Calculated properties

crystal; symmetry; functional; formation energy [eV/atom]
Th3Bi2; I4/mmm; r²SCAN+rVV10; -0.59
ThPb; Fm-3m; DFT-PBE; -0.26